formula; case; method; remark; ⁷¹Ga quadrupolar coupling constant C_Q [MHz]
amorphous InGaZnO4 of low density (5.24 g/cm³); "Ga atom (bonded to 4 O; 3.71 Å from the defect) at an O vacancy holding one H (charge +1; as H on metal; the missing O was bonded to 2 Ga and 2 Zn; nearest metals Ga at 1.8 Å, Ga at 1.9 Å, Zn at 2.6 Å, Zn at 3.3 Å and Zn at 3.6 Å)"; HSE06 on r²SCAN geometries; "such values missed their lab check; a learned potential made the glass"; -12.3